DFT results

the S-doped Ru (10-13) GB (second structure, tight-site substitution) was studied in r²SCAN, where its ΔE_seg per defect equals -1.91 eV, its grain-boundary energy γGB equals -0.277 J m⁻² and its GB excess volume equals 0.601 Å.

a Σ = 7 (0001) twist boundary in ruthenium with C occupying interstice 3 was studied in PET-MAD (a learned potential), where its ΔE_seg per defect equals -0.949 eV and its GB excess volume equals 0.228 Å.

a (31-40) grain boundary in Ru with O in hole 1 was studied in PET-MAD (a learned potential), where its ΔE_seg per defect equals -1.55 eV, its grain-boundary energy γGB equals 0.957 J m⁻² and its GB excess volume equals 0.354 Å.

Within PET-MAD (a learned potential), the Mo Σ3(112) GB with interstitial C at site 1 is found to have a ΔE_seg per defect of -1.34 eV, a grain-boundary energy γGB of -1.17 J m⁻² and a GB excess volume of 0.456 Å.

Within PET-MAD (a learned potential), a Σ3 (110) twist grain boundary in Cu with C at interstitial site 1 is found to have a ΔE_seg per defect of -0.306 eV, a grain-boundary energy γGB of 0.587 J m⁻² and a GB excess volume of 0.338 Å.

Within PET-MAD (a learned potential), a Σ17(530) grain boundary in Cu, second form, with its tight atom taken out is found to have a ΔE_seg per defect of -0.894 eV, a grain-boundary energy γGB of 1.40 J m⁻² and a GB excess volume of 0.486 Å.

Within r²SCAN, a Σ11(113) grain boundary in Cu with S for its roomy atom, in a 4-fold cell is found to have a ΔE_seg per defect of -0.237 eV, a GB excess volume of 0.514 Å and an area-specific resistance of 0.4075 fΩ m².